Formula	Symmetry	Method	Minimum direct energy gap less the fundamental gap with the dielectric-dependent hybrid DD-r²SCANH [eV]
tetragonal Ag<sub>2</sub>MgSe<sub>4</sub>Si	I-42m	DD-r2SCANH with spin-orbit coupling	0.00
rhombohedral F<sub>6</sub>KP	R-3	DD-r2SCANH	0.00